Computed values

According to HSE06+D3(BJ), VNbMgO2F8 [Cm] has a shear modulus (Hill average) of 11.50 GPa, a Young's modulus (Hill average) of 29.87 GPa, a highest zone-centre vibration of the computed cell of 1178 cm⁻¹, an energy of mixing from MgV2O2F8 and MgNb2O2F8 in the C2/m structure of 2.650 meV/atom and a Poisson's ratio (Hill average) of 0.299.
According to MACE-MPA-0 (machine-learned potential), Hf3AuAl3Si2 [P-62m] has a shear modulus (Hill average) of 57.56 GPa, a Young's modulus (Hill average) of 154.0 GPa, an elastic constant C11 of 201.6 GPa, an elastic constant C12 of 127.8 GPa, an elastic constant C13 of 131.7 GPa and an elastic constant C33 of 241.9 GPa.
According to PET-OMAD-S (machine-learned potential), ZrGeO4 [I41/a] (at 15 GPa) has a shear modulus (Hill average) of 98.43 GPa, a Young's modulus (Hill average) of 264.6 GPa, an elastic constant C11 of 475.1 GPa, an elastic constant C12 of 225.7 GPa, an elastic constant C13 of 184.4 GPa and an elastic constant C33 of 419.5 GPa.
At the PET-OMat-S (machine-learned potential) level, Sc2TeSeH2 [P-6m2] shows a shear modulus (Hill average) of 57.57 GPa, a Young's modulus (Hill average) of 138.1 GPa, an elastic constant C11 of 153.1 GPa, an elastic constant C12 of 37.93 GPa, an elastic constant C13 of 38.56 GPa and an elastic constant C33 of 153.2 GPa.
According to SevenNet-0 (machine-learned potential), Al2Ga4PSb5 [P3m1] has a shear modulus (Hill average) of 18.02 GPa, a Young's modulus (Hill average) of 47.73 GPa, an elastic constant C11 of 69.84 GPa, an elastic constant C12 of 32.63 GPa, an elastic constant C13 of 31.47 GPa and an elastic constant C33 of 76.36 GPa.
At the PET-OMat-S (machine-learned potential) level, Ru2FeV5 [Cmmm] shows a shear modulus (Hill average) of 98.94 GPa, a Young's modulus (Hill average) of 257.3 GPa, a highest zone-centre vibration of the computed cell of 296.6 cm⁻¹, an energy of mixing from V5Ru3 and V5Fe3 in the Cmmm structure of 6.951 meV/atom, a Poisson's ratio (Hill average) of 0.300 and a longitudinal speed of sound in a polycrystal of 6.528 km/s.
At the MACE-MPA-0 (machine-learned potential) level, OsBaAsO6 [P312] (remark: not the ground state) shows a shear modulus (Hill average) of 37.01 GPa, a Young's modulus (Hill average) of 97.04 GPa, an elastic constant C11 of 176.0 GPa, an elastic constant C12 of 77.97 GPa, an elastic constant C13 of 44.73 GPa and an elastic constant C33 of 113.6 GPa.
According to MACE-MPA-0 (machine-learned potential), ordered Ba0.5Ca2.5SrTa2O9 [P-6] has a shear modulus (Hill average) of 42.52 GPa, a Young's modulus (Hill average) of 110.5 GPa, a highest zone-centre vibration of the computed cell of 779.0 cm⁻¹, a Poisson's ratio (Hill average) of 0.299, a longitudinal speed of sound in a polycrystal of 5.219 km/s and a transverse speed of sound in a polycrystal of 2.794 km/s.
At the PET-MAD-S 1.6 (machine-learned potential) level, Sn7S2SeTe4 [R3m] shows a shear modulus (Hill average) of 12.54 GPa, a Young's modulus (Hill average) of 32.77 GPa, an elastic constant C11 of 65.33 GPa, an elastic constant C12 of 21.57 GPa, an elastic constant C13 of 22.61 GPa and an elastic constant C33 of 24.38 GPa.
According to DFT (PBEsol), Li2BeCl4 [I-42m] has a shear modulus (Hill average) of 6.93 GPa, a Young's modulus (Hill average) of 18.38 GPa, an elastic constant C11 of 23.18 GPa, an elastic constant C12 of 11.30 GPa and an elastic constant C13 of 16.88 GPa.
According to SevenNet-0 (machine-learned potential), Mg3Te2Se [Immm] has a shear modulus (Hill average) of 26.88 GPa, a Young's modulus (Hill average) of 69.20 GPa, a Poisson's ratio (Hill average) of 0.287, a longitudinal speed of sound in a polycrystal of 4.446 km/s, a transverse speed of sound in a polycrystal of 2.429 km/s and an elastic Debye temperature of 276.8 K.
According to PET-MAD-S 1.6 (machine-learned potential), ordered In0.5Ga0.5Bi [Pmm2] has a shear modulus (Hill average) of 15.05 GPa, a Young's modulus (Hill average) of 40.63 GPa, a Poisson's ratio (Hill average) of 0.350, a longitudinal speed of sound in a polycrystal of 2.706 km/s, a transverse speed of sound in a polycrystal of 1.301 km/s and an elastic Debye temperature of 143.2 K.